Compound	Space group	System	Method	Remark	Result
Co5Pd	P-3m1	(10-10) surface, 13.1 Å film	HSE06	doubtful: it includes the strain energy of another functional's geometry	γ_surf 1.42 J/m²
Ga2AlN2P (100) surface	Imm2	slab thickness = 6.8 Å	PBEsol	-	ionization energy 5.53 eV
W7Mo5	C2/m	-	PBEsol	-	near-Fermi-level density of states (DOS, window half-width ≈ 0.4 eV) 0.546 states/eV per atom; Voigt–Reuss–Hill shear modulus 145.8 GPa; Young's modulus (Voigt–Reuss–Hill average) 377.3 GPa; Poisson's ratio ν_H in the Hill approximation 0.294; v_L (polycrystal) 5.637 km s⁻¹; transverse acoustic velocity v_T in polycrystalline form 3.043 km s⁻¹
CaZn2AlSi	I-4m2	-	PBEsol	-	near-Fermi-level density of states (DOS, window half-width ≈ 0.4 eV) 0.226 states/eV per atom